First-principles data

We ran LAK on r2SCAN geometries on an O atom (bonded to 3 In and 1 Zn; 2.97 Å from the defect) at an O vacancy holding one H (charge -1; as H on metal; the missing O was bonded to 1 In, 1 Ga and 1 Zn; nearest metals In at 1.5 Å, Ga at 1.7 Å, Zn at 1.9 Å, Zn at 3.4 Å and Zn at 3.4 Å) in low-density amorphous structure of InGaZnO4 at 5.24 grams per cubic centimetre (remark: such values missed their lab check; a learned potential made the glass; metals trap two of the electrons, and in HSE06 such forms are almost never as stable as charge +1) and found that its ¹⁷O QCC (C_Q) is 2.24 MHz.
We ran LAK on r2SCAN geometries on an O atom (bonded to 2 In and 1 Ga; 1.77 Å from the defect) at interstitial H (charge -1; as a hydroxyl; nearest metals In at 2.5 Å, Zn at 2.5 Å, In at 2.6 Å, In at 2.6 Å and Zn at 2.7 Å) in amorphous In-Ga-Zn-O (In:Ga:Zn = 2:1:1) (remark: such values missed their lab check; a learned potential made the glass; metals trap two of the electrons, and in HSE06 such forms are almost never as stable as charge +1) and found that its ¹⁷O QCC (C_Q) is 4.03 MHz.